Calculated properties

Calculations on a single Cu adatom on bare C54-TiSi2(001) with r2SCAN+rVV10 (remark: this method missed its lab check on barriers; the search for paths was incomplete; a lower site may have been missed; the adatom is metastable, as it's lower once it enters or rearranges the surface; it may sink or react before it hops; a lower route may have been missed; the thin slab distorts; the surface is metastable, as it has a lower form) yield a hopping barrier in the direction with the second-lowest diffusion barrier of 1.433 eV.